Computed values

compound	space group	case	functional	theoretical E_gap [eV]
Zn2ZrSc	Fm-3m	-	HSE12s+SOC	0.00
Ti3Zn2O	-	(001) film, about 8 Å thick (on the ordered crystal's own axes), with Zr for the outermost Ti	DFT-PBEsol	0.00